Computed values

Q: What does rVV10 give for W5Se2 in I4/mmm, tetragonal?
A: The formation enthalpy is 0.09 eV per atom.

Task: estimate the PET-OMat-S (machine-learned potential) result for Cr2MoAg12 in I4/m, tetragonal.
Answer: formation enthalpy 0.29 eV per atom

Q: What does PET-OMAD-S (machine-learned potential) give for Hf3ScBi2As2 in P3m1, trigonal?
A: The formation enthalpy is -0.78 eV per atom.

Task: estimate the DFT-HSE06 result for GeSb4S7 in P-3m1, trigonal (remark: doubtful: it includes the strain energy of another functional's geometry).
Answer: formation enthalpy -0.14 eV per atom

Task: estimate the OFR2 result for HfRhPdZn in I-4m2.
Answer: formation enthalpy -0.76 eV per atom

Q: What does MACE-MPA-0 (machine-learned potential) give for Hf6GeAs2 in P3, trigonal?
A: The formation enthalpy is -0.72 eV per atom.

Q: What does DFT-HSE06 give for La12Sn3Al in P4/mmm, tetragonal?
A: The formation enthalpy is -0.46 eV per atom.

Task: estimate the vdW-DF2 result for BiAlPAs in Cm, monoclinic (remark: doubtful: it includes the strain energy of another functional's geometry).
Answer: formation enthalpy -0.18 eV per atom

Q: What does vdW-DF3-opt1 give for ordered GaTe0.5S0.5 in P3m1, trigonal (P3m1 ordering, 17% unlike pairs) (remark: doubtful: it includes the strain energy of another functional's geometry)?
A: The formation enthalpy is -0.45 eV per atom.

Task: estimate the DFT-r2SCAN result for ordered ScHf0.5Zr1.5Al3 in C2, monoclinic.
Answer: formation enthalpy -0.47 eV per atom

Task: estimate the vdW-DF-cx result for MgLa2TiO6 in R-3, rhombohedral (remark: doubtful: it includes the strain energy of another functional's geometry).
Answer: formation enthalpy -3.52 eV per atom

Task: estimate the DFT (LDA) result for Ba3O in Cmme (remark: doubtful: it includes the strain energy of another functional's geometry).
Answer: formation enthalpy -1.34 eV per atom

Q: What does rev-vdW-DF2 give for ordered PtSSe0.5Te0.5 in P1, triclinic (P1 ordering, 50% unlike pairs)?
A: The formation enthalpy is -0.39 eV per atom.

Q: What does PET-OMat-S (machine-learned potential) give for Lu4SiSe3 in I4/mmm, tetragonal?
A: The formation enthalpy is -1.47 eV per atom.

Task: estimate the OFR2 result for Mn2Ir3Zn in P4/mmm, tetragonal (remark: not the ground state; doubtful: it relaxed to a cell whose proportions differ from the given one's by over 8%).
Answer: formation enthalpy -0.20 eV per atom

Q: What does DFT-r2SCAN give for Ga3NAs2 in I-4m2, tetragonal?
A: The formation enthalpy is -0.26 eV per atom.

Task: estimate the DFT (LDA) result for ordered CdSn0.5Si0.5As2 in I-42m, tetragonal (remark: doubtful: it includes the strain energy of another functional's geometry).
Answer: formation enthalpy -0.04 eV per atom

Task: estimate the DFT-HSE06 result for Ir8CuAg in P4/m (remark: doubtful: it includes the strain energy of another functional's geometry).
Answer: formation enthalpy 0.20 eV per atom

Q: What does MS1 give for tungsten phosphide in I41md, tetragonal?
A: The formation enthalpy is -0.24 eV per atom.

Q: What does DFT-r2SCAN give for Y2Ni3 in Cmce?
A: The formation enthalpy is -0.38 eV per atom.

Q: What does DFT-PBEsol give for Ni2Cu7Sn3 in Imm2?
A: The formation enthalpy is -0.05 eV per atom.

Q: What does MACE-MPA-0 (machine-learned potential) give for CaBi2HfO6 in R3, rhombohedral?
A: The formation enthalpy is -2.44 eV per atom.

Task: estimate the PET-OMAD-S (machine-learned potential) result for Y3Sc3Al2N8 in R3m.
Answer: formation enthalpy -1.70 eV per atom

Q: What does PET-OMat-S (machine-learned potential) give for EuAg2Ga2 in I4/mmm, tetragonal?
A: The formation enthalpy is -0.35 eV per atom.